Calculated properties

crystal; symmetry; system; method; result
Ni1 Si2 V2; Immm, orthorhombic; -; SevenNet-0 (machine-learned potential); lowest optical phonon at the zone centre (negative if imaginary) 89.52 cm⁻¹
SrSi2-type BaSi2; -; -2.4% biaxial strain in the (001) plane; SOGGA; lowest optical phonon at the zone centre (negative if imaginary) 59.36 cm⁻¹
Au2 Cs2 K1 P2 Rb1; Pm, monoclinic; at 8 GPa; SevenNet-l3i5 (machine-learned potential); lowest optical phonon at the zone centre (negative if imaginary) 57.46 cm⁻¹
ordered CdSe0.6Te0.4; R3m, rhombohedral; +0.75% uniaxial strain along [0001]; bond-order (force field); lowest optical phonon at the zone centre (negative if imaginary) 30.44 cm⁻¹
Ga1 Ge1 Sb1 Se1; P3m1, trigonal; -; rVV10; lowest optical phonon at the zone centre (negative if imaginary) 47.38 cm⁻¹
Al2 Cu1 Li1 S4; I-4, tetragonal; -; r²SCAN; "lowest optical phonon at the zone centre (negative if imaginary) 99.23 cm⁻¹; mean electronic relative permittivity 4.971; long-wavelength refractive index (mean over directions) 2.229; birefringence (extraordinary less ordinary index) -0.026"
Al1 In1 S5 Te1; P1, triclinic; on the lattice of InGaTeS5; PET-MAD-S 1.6 (machine-learned potential); lowest optical phonon at the zone centre (negative if imaginary) 53.26 cm⁻¹
Co1 Ir1 V1; P6_3/mmc, hexagonal; -; SevenNet-0 (machine-learned potential); lowest optical phonon at the zone centre (negative if imaginary) 65.43 cm⁻¹
Ag1 F6 Na1; R-3m, rhombohedral; at 1.5 GPa; AM05; lowest optical phonon at the zone centre (negative if imaginary) -61.37 cm⁻¹
Mn; R-3m, rhombohedral; -; GGA-PBEsol; lowest optical phonon at the zone centre (negative if imaginary) 133.2 cm⁻¹
Pt6 Ta1 W1; P-6m2, hexagonal; -; HSE; lowest optical phonon at the zone centre (negative if imaginary) 74.97 cm⁻¹
H2 Hf1 Te1; R-3m, rhombohedral; -; rVV10; lowest optical phonon at the zone centre (negative if imaginary) 35.87 cm⁻¹
Au2 Na2 O4 Pb1 Sn1; C2, monoclinic; -; GGA-PBEsol; lowest optical phonon at the zone centre (negative if imaginary) 38.47 cm⁻¹
O7 Si2 Sr1 Zr1; C2, monoclinic; +2% biaxial strain in the (001) plane; GGA-PBEsol; "lowest optical phonon at the zone centre (negative if imaginary) 43.64 cm⁻¹; mean electronic relative permittivity 3.437; long-wavelength refractive index (mean over directions) 1.854"
Heusler TiRu2Sn; Fm-3m; -; HSEsol; lowest optical phonon at the zone centre (negative if imaginary) 224.6 cm⁻¹
Mo1 Se3 Te1 Zr1; P3m1, trigonal; -0.5% biaxial strain in the (0001) plane; r2SCAN+rVV10; lowest optical phonon at the zone centre (negative if imaginary) 19.65 cm⁻¹
Pb5 Sn1 Te6; C2/m, monoclinic; +2.25% biaxial strain in the (100) plane, other dimensions held; r²SCAN; lowest optical phonon at the zone centre (negative if imaginary) -47.35 cm⁻¹
Cd1 Cu1; Pnma, orthorhombic; -; GGA-PBEsol; lowest optical phonon at the zone centre (negative if imaginary) 51.75 cm⁻¹
K1 Na1 S1; Pnma, orthorhombic; on the lattice of KCuS; PET-OMAD-S (machine-learned potential); lowest optical phonon at the zone centre (negative if imaginary) -159.4 cm⁻¹
pyrite-type PtSb2; -; -1.5% biaxial strain in the (001) plane; SevenNet-0 (machine-learned potential); lowest optical phonon at the zone centre (negative if imaginary) 42.23 cm⁻¹
PtPd2NiGe2; P-4m2; -; SevenNet-l3i5 (machine-learned potential); lowest optical phonon at the zone centre (negative if imaginary) 61.42 cm⁻¹
Al1 Bi1 F6; R-3, rhombohedral; at 4 GPa; PBEsol+D3; lowest optical phonon at the zone centre (negative if imaginary) 105.6 cm⁻¹
Nb1 Zn2; Immm, orthorhombic; on the lattice of NbPd2; SevenNet-l3i5 (machine-learned potential); lowest optical phonon at the zone centre (negative if imaginary) 100.2 cm⁻¹
As2 Co2 Ta1; P-3m1, trigonal; -; GGA-PBEsol; lowest optical phonon at the zone centre (negative if imaginary) 123.1 cm⁻¹